First-principles data

crystal	space group	case	method	remark	result
monoclinic hafnium(IV) oxide	-	copper-tin pair (Cu_i–Sn_Hf), q = +3	DFT-r2SCAN	such values missed their lab check, which had only other elements	Hf 4f binding energy shift relative to defect-free bulk in the initial-state approximation (single atom 2.4 Å from the defect centre) 0.71 eV; Hf 4f binding energy shift relative to defect-free bulk in the initial-state approximation (single atom 2.7 Å from the defect centre) 0.85 eV; Hf 4f binding energy shift relative to defect-free bulk in the initial-state approximation (single atom 3.8 Å from the defect centre) 0.72 eV
tetragonal hafnium(IV) silicate	I41/amd, #141	vacancy-nitrogen pair (V_O–N_O), q = +3	DFT-r2SCAN	such values missed their lab check, which had only other elements; the frozen core may make Hf's shifts 10 to 20% too large	Hf 4f binding energy shift relative to defect-free bulk in the initial-state approximation (single atom 2.0 Å from the defect centre) 0.88 eV; Hf 4f binding energy shift relative to defect-free bulk in the initial-state approximation (single atom 2.1 Å from the defect centre) 1.03 eV
ordered Hf0.5Zr0.5O2	Pc, #7	tungsten-carbon pair (W_Hf–C_O), polar orthorhombic phase, alternating Hf/Zr (001) layers, charge state -2, O site coordinated by 2 Hf (2.13–2.25 Å) and 2 Zr (2.13–2.26 Å)	DFT-r2SCAN	such values missed their lab check, which had only other elements; the frozen core may make Hf's shifts 10 to 20% too large	Hf 4f binding energy shift relative to defect-free bulk in the initial-state approximation (single atom 2.6 Å from the defect centre) -0.57 eV; Hf 4f binding energy shift relative to defect-free bulk in the initial-state approximation (single atom 3.8 Å from the defect centre) -0.51 eV